Simulation summary

harmonic transition-state theory on rev-vdW-DF2 run on CH3CH2OH* → CH3CHOH* + H* step on the (111) facet of Rh precovered with 1.3 hfac per nm², 1.57 nm² cell, hfac: hexafluoroacetylacetonate (remark: this method missed its lab check on clean surfaces' barriers) finished: 200 °C forward rate constant, log10(k/s⁻¹) = 5.7, 300 °C forward rate constant, log10(k/s⁻¹) = 7.0, 400 °C forward rate constant, log10(k/s⁻¹) = 7.8, log10(k_rev/s⁻¹) at 300 °C, per site at unit coverages = 6.5
harmonic transition-state theory on r²SCAN+rVV10//rev-vdW-DF2 run on Ru(chd)(CO)* → Ru(CO)* + chd* on Ru(10-15), chd: 1,3-cyclohexadiene (remark: the same calculation in rev-vdW-DF2 missed its lab check on barriers; an adsorbate's ring lies on the surface, and has nearly left its metal) finished: 200 °C forward rate constant, log10(k/s⁻¹) = 5.9, 300 °C forward rate constant, log10(k/s⁻¹) = 7.3, 400 °C forward rate constant, log10(k/s⁻¹) = 8.3
harmonic transition-state theory on RPBE//rev-vdW-DF2 run on HCOOH* → CHOH* + O* on Ir(211) precovered with 9.1 CO/nm², 1.09 nm² surface supercell (remark: the barrier may be too high, as the path starts above the reactants' lowest state; the reactant is unbound in this method, so this means little) finished: 200 °C forward rate constant, log10(k/s⁻¹) = -6.1, 300 °C forward rate constant, log10(k/s⁻¹) = -2.9, 400 °C forward rate constant, log10(k/s⁻¹) = -0.6